We ran MACE-MPA-0+D3(BJ) (machine-learned potential) on Mg2TiGeO6 in R3 (-0.5% uniaxial strain along [0001]) and found that its volume per atom is 10.1 Å³/atom.